With r²SCAN, we obtain for Li_i at the As core of the perfect 60° dislocation in GaAs (No. 216) (Burgers vector 1/2⟨110⟩, line along ⟨110⟩, glide plane (111), core structure: glide set, with a 5/7 ring and a single period, one defect per 16.0 Å of line) a d_NN(Li) at the dislocation core, q = +1 of 2.55 Å, a q_Löwdin(Li) at the dislocation core, defect charge q = +1 of 0.73 e, a distance of the lowest-energy site from the dislocation core centre, charge state +1 of 1.3 Å and an excess Voronoi volume of its most stable site in the clean dislocation core, for charge state +1 of 5.5 %.